Formula; Space group; System; Functional; Volume [Å³/atom]
Pb4 Se7 Sn3; R-3m, no. 166; 43% unlike-species pairs, R-3m ordering; LDA; 26.7